r2SCAN run on HgCd2O3 in R-3m finished: Vzz(Hg) = -76.7 ×10²¹ V/m², η of the EFG at Hg = 0.00, absolute value of the nuclear quadrupole coupling constant of mercury = 718 MHz, position of the highest-frequency peak in the mercury NQR spectrum = 359 MHz
r2SCAN run on Sr2AuZn in P21/m finished: Vzz(Au) = 14.3 ×10²¹ V/m², η of the EFG at Au = 0.98, absolute value of the nuclear quadrupole coupling constant of gold = 189 MHz, position of the highest-frequency peak in the gold NQR spectrum = 108 MHz
r2SCAN run on YTiTaIr2 in I-4m2 finished: Vzz(Ir) = -18.5 ×10²¹ V/m², η of the EFG at Ir = 0.31
r2SCAN run on Ba2CaOsN4 in Pmmn finished: Vzz(Os) = -25.5 ×10²¹ V/m², η of the EFG at Os = 0.17, absolute value of the nuclear quadrupole coupling constant of osmium = 531 MHz, position of the highest-frequency peak in the osmium NQR spectrum = 267 MHz
r2SCAN run on ScIrSi in P-62m finished: Vzz(Ir) = 15.0 ×10²¹ V/m², η of the EFG at Ir = 0.04
r2SCAN run on Ag2AuZn6 in C2/c finished: Vzz(Au) = -10.7 ×10²¹ V/m², η of the EFG at Au = 0.46, absolute value of the nuclear quadrupole coupling constant of gold = 142 MHz, position of the highest-frequency peak in the gold NQR spectrum = 73.2 MHz
r2SCAN run on PtTi3Te6 in R-3 finished: Vzz(Pt) = -2.59 ×10²¹ V/m², η of the EFG at Pt = 0.00
r2SCAN run on Y7Pt2Bi2 in Imm2 finished: Vzz(Pt) = 27.0 ×10²¹ V/m², η of the EFG at Pt = 0.50
r2SCAN run on Ba8IrPt2Ag in P2/m finished: Vzz(Ir) = -2.00 ×10²¹ V/m², η of the EFG at Ir = 0.67, absolute value of the nuclear quadrupole coupling constant of iridium = 39.5 MHz, position of the highest-frequency peak in the iridium NQR spectrum = 21.2 MHz, Vzz(Pt) = -5.66 ×10²¹ V/m², η of the EFG at Pt = 0.95
r2SCAN run on K3OsBr2F6 in C2/m finished: Vzz(Os) = -6.34 ×10²¹ V/m², η of the EFG at Os = 0.95, absolute value of the nuclear quadrupole coupling constant of osmium = 132 MHz, position of the highest-frequency peak in the osmium NQR spectrum = 75.2 MHz
r2SCAN+rVV10 run on C10H9AuBrNS in P-1 finished: Vzz(Au) = -62.9 ×10²¹ V/m², η of the EFG at Au = 0.05
r2SCAN run on SrPtGa2Si in Imm2 finished: Vzz(Pt) = 10.7 ×10²¹ V/m², η of the EFG at Pt = 0.65
r2SCAN+rVV10 run on HgZrSe2 in R-3m finished: Vzz(Hg) = -0.14 ×10²¹ V/m², η of the EFG at Hg = 0.00, absolute value of the nuclear quadrupole coupling constant of mercury = 1.31 MHz, position of the highest-frequency peak in the mercury NQR spectrum = 0.653 MHz
r2SCAN run on SrPtCu2 in Pmmn finished: Vzz(Pt) = 16.0 ×10²¹ V/m², η of the EFG at Pt = 0.11
r2SCAN run on La6PtAg5 in Cmmm finished: Vzz(Pt) = 4.24 ×10²¹ V/m², η of the EFG at Pt = 0.83
r2SCAN run on CaRh2IrGa4 in R-3m finished: Vzz(Ir) = -2.34 ×10²¹ V/m², η of the EFG at Ir = 0.00, absolute value of the nuclear quadrupole coupling constant of iridium = 46.2 MHz
r2SCAN run on Pd3PtAu4 in I4/mmm finished: Vzz(Pt) = -6.21 ×10²¹ V/m², η of the EFG at Pt = 0.00, Vzz(Au) = 2.11 ×10²¹ V/m², η of the EFG at Au = 0.63, absolute value of the nuclear quadrupole coupling constant of gold = 27.9 MHz, position of the highest-frequency peak in the gold NQR spectrum = 14.8 MHz
r2SCAN run on Ti5AuSb3 in P63/mcm finished: Vzz(Au) = -6.22 ×10²¹ V/m², η of the EFG at Au = 0.00, absolute value of the nuclear quadrupole coupling constant of gold = 82.2 MHz, position of the highest-frequency peak in the gold NQR spectrum = 41.1 MHz, η of the EFG at Sb = 0.05
r2SCAN run on PrPt2B2C in I4/mmm finished: Vzz(Pt) = 20.1 ×10²¹ V/m², η of the EFG at Pt = 0.00, Vzz(B) = -1.69 ×10²¹ V/m², position of the highest-frequency peak in the boron NQR spectrum = 0.829 MHz
r2SCAN+rVV10 run on AuF3 (gold trifluoride) in P6122 finished: Vzz(Au) = -34.3 ×10²¹ V/m², η of the EFG at Au = 0.02, absolute value of the nuclear quadrupole coupling constant of gold = 453 MHz, position of the highest-frequency peak in the gold NQR spectrum = 227 MHz
r2SCAN run on YAuSb2 in P4/nmm finished: Vzz(Au) = -0.66 ×10²¹ V/m², η of the EFG at Au = 0.00, absolute value of the nuclear quadrupole coupling constant of gold = 8.70 MHz, position of the highest-frequency peak in the gold NQR spectrum = 4.35 MHz
r2SCAN+rVV10 run on RhAuSb6 in C2/m finished: Vzz(Au) = 2.10 ×10²¹ V/m², η of the EFG at Au = 0.46, absolute value of the nuclear quadrupole coupling constant of gold = 27.8 MHz, position of the highest-frequency peak in the gold NQR spectrum = 14.4 MHz
r2SCAN run on Sc3Co in Cmcm finished: Vzz(Co) = 5.51 ×10²¹ V/m², η of the EFG at Co = 0.84, absolute value of the nuclear quadrupole coupling constant of cobalt = 55.9 MHz, position of the highest-frequency peak in the cobalt NQR spectrum = 11.1 MHz
r2SCAN run on MgZrIr2 in P4/mmm finished: Vzz(Ir) = 14.7 ×10²¹ V/m², η of the EFG at Ir = 0.57, absolute value of the nuclear quadrupole coupling constant of iridium = 290 MHz, position of the highest-frequency peak in the iridium NQR spectrum = 152 MHz
r2SCAN run on NbPd9Au2 in P4/mmm finished: Vzz(Au) = 2.54 ×10²¹ V/m², η of the EFG at Au = 0.00
r2SCAN run on La3PdPt2Sn3 in P-62m finished: Vzz(Pt) = 37.7 ×10²¹ V/m², η of the EFG at Pt = 0.00
r2SCAN run on Li4TiIrO6 in C2 finished: Vzz(Ir) = -24.4 ×10²¹ V/m², η of the EFG at Ir = 0.18
r2SCAN run on SrRhIrSn2 in P4/nmm finished: Vzz(Ir) = 5.77 ×10²¹ V/m², η of the EFG at Ir = 0.00, absolute value of the nuclear quadrupole coupling constant of iridium = 114 MHz, position of the highest-frequency peak in the iridium NQR spectrum = 56.9 MHz
r2SCAN run on Sc5PdPt2 in Pbam finished: Vzz(Pt) = 27.2 ×10²¹ V/m², η of the EFG at Pt = 0.95
r2SCAN run on LaIrPtSn2 in P4/nmm finished: Vzz(Ir) = -0.94 ×10²¹ V/m², η of the EFG at Ir = 0.00
r2SCAN+rVV10 run on HgSn2Br6 in C2/m finished: Vzz(Hg) = -17.5 ×10²¹ V/m², η of the EFG at Hg = 0.24, absolute value of the nuclear quadrupole coupling constant of mercury = 164 MHz, position of the highest-frequency peak in the mercury NQR spectrum = 82.7 MHz
r2SCAN run on Y2RhIr4B4 in Fmmm finished: Vzz(Rh) = -4.75 ×10²¹ V/m²